With LDA, we obtain for MnFeGe$_2$ (P2$_1$, #4) a density of states within about 0.2 eV of the Fermi energy of 0.877 states/eV per atom, a spin polarization near E$_F$ of -46.80 % and a maximum local spin moment of 1.845 μ_B.